First-principles data

Zn2SnO4 (P4122) with Mo on 12.5% of the Sn sites (1.5×10²¹ cm⁻³), periodic array of neutral dopants, at the undoped r2SCAN lattice, no spin-orbit coupling by TASK on r2SCAN geometries (remark: not checked against measurements) => calculated mean energy of the lowest majority-spin impurity band in the gap above the valence band edge 1.92 eV, calculated bottom of the lowest in-gap impurity band (majority spin) above the VBM 1.82 eV, calculated lowest majority-spin in-gap IB top above the VBM 2.01 eV, degree of filling of the lowest majority-spin impurity band in the forbidden gap 100 %, share on Mo of the lowest majority-spin impurity band in the gap 73 %, Mo-neighbor share of the lowest majority-spin in-gap impurity band 17 %
monoclinic zirconium dioxide, Hf–Si defect pair (Hf_Zr–Si_Zr), charge -1, C1 symmetry, local vibrational mode: the highest of 2, mainly a stretch of O-Si by DFT (r2SCAN) => fractional contribution to the kinetic energy of the mode from one oxygen atom located 1.66 Å from the defect silicon 0.67, kinetic energy distribution (KED) fraction for the Si atom in the defect 0.18, fractional contribution to the kinetic energy of the mode from one oxygen atom located 1.69 Å from the defect silicon 0.07
gaseous TeMe(NHMe), name: methyl(methylamido)tellurium by G0W0@ωB97X-D3(BJ)//ωB97X-D3(BJ) => binding energy of occupied level 1, counted from the highest, with levels of like energy grouped 7.9 eV
clean Si(111)-2×2 with adatoms, band of the rock of SiH3 bonded to Si (2 modes per cell) at the reacting site after the step SiH4(g) → SiH3* + H* (at an adatom and the nearest rest atom (bare Si and bare Si)), in-plane cell area of 1.5 nm² by r2SCAN+rVV10 (remark: not checked against measurements; the product may have lower forms) => absolute IR intensity A per cell (E-field perpendicular to the surface) 0.0 km/mol
a-InGaZnO4 surface at a coverage of 6.9 OH/nm², band of the antisymmetric C-H stretch of CH3 bonded to Si (the lower in wavenumber of 2 such; one mode per cell) at the reacting site after the step O-H* + O-SiMe2(NMe2)* → (O)2SiMe2* + HNMe2 (earlier: SiMe2(NMe2)2 binds at O-H and loses NMe2 as HNMe2), in-plane cell area of 1.2 nm² by DFT-PBEsol (remark: not checked against measurements; one small patch, and a learned potential made the glass; the product may have lower forms; rough, from few k-points) => infrared band strength per cell, summed over the two in-plane axes 8.9 km/mol
antipolar orthorhombic Pbca HfO2 with cation fractions of 9.38% lanthanum and 9.38% vanadium, unstressed, disorder represented by a single Hf26La3V3O64 quasirandom cell by DFT-PBEsol (remark: not checked against measurements) => smallest of the three pseudocubic lattice parameters 5.025 Å, b_pc (a_pc ≤ b_pc ≤ c_pc) 5.084 Å, length of the longest pseudocubic cell edge 5.240 Å
HNMe2 adsorbed on hydroxylated α-Al2O3(1-102), with 4.1 terminal OH and 4.1 bridging OH per nm², molecularly adsorbed at 0.82 per nm² by r2SCAN+rVV10 => shortest bond from adsorbate N to surface Al 2.06 Å, shortest hydrogen bond donated by the adsorbate's N-H group, H···O distance 1.92 Å, largest change in d(C–N) from the free to the adsorbed molecule 0.036 Å, largest change in d(N–H) from the free to the adsorbed molecule 0.012 Å
a bilayer of H-WSeTe (Se-W-Te from the bottom) with its upper layer shifted 7/12 of the cell's long diagonal from AbA AcA stacking, sites lettered from the bottom, anions in capitals, AbA BaB is at 1/3 by r2SCAN+rVV10 (remark: not checked against measurements) => stacking energy relative to AbA BaB 32.79 meV per unit cell, perpendicular distance between facing atomic planes of neighbouring layers 3.571 Å, electrostatic potential difference (vacuum above minus vacuum below) 1371.7 mV
first intermediate in the aqueous cleavage of the Si-O bond of Si-OH at a corner of the cage Si4O6, whose other corners bear H (a cluster model of SiO2) by water (helped by H3PO4), 3 further explicit waters, etchant at 1 mol/L, associative path; at this point: adduct by ωB97M-V/SMD//B3LYP-D4 => Si-O Wiberg bond order (bond to the leaving group) 0.77, intrinsic atomic orbital partial charge on the central silicon atom 1.87 e, intrinsic atomic orbital (IAO) charge of the departing oxygen -0.89 e
clean Mo(110), band of the scissor of CH2 bonded to C and Ru (mixed with the C-C stretch of CH2 bonded to C and Ru; 2 modes per cell) at the reacting site after the step Ru(dmbd)(CO)3 → Ru(dmbd)(CO)2* + CO* (dmbd = 2,3-dimethylbutadiene), in-plane cell area of 1.1 nm² by DFT-PBEsol (remark: not checked against measurements; the product may have lower forms) => absolute IR intensity A per cell (E-field perpendicular to the surface) 0.2 km/mol
α-quartz SiO2 (space group P3221), Ir on Si's site, charge -2, spin 1/2, about C1 symmetry, nucleus: O with 1 Si at 1.58 Å and 1 Ir at 2.03 Å, 2.03 Å from the atom with the most spin by hybrid DFT (HSE06) => ¹⁷O isotropic hyperfine coupling constant -1.29 MHz, ¹⁷O anisotropic HFCC A_aniso (A∥ = A_iso + 2A_aniso) -3.73 MHz, integrated spin magnetization in the atom's Voronoi volume 0.025 electrons, spin-up minus spin-down p occupation in the atom's PAW sphere 0.013 electrons
zinc-blende GaAs (space group F-43m), N on As's site next to a vacancy of As, net spin 0 μB at charge +1 and 1 μB at charge 0 by HISS (remark: one charge is never the lowest (negative U); such values missed their lab check) => PL FWHM (0 K, hole capture, initial charge 0) 0.19 eV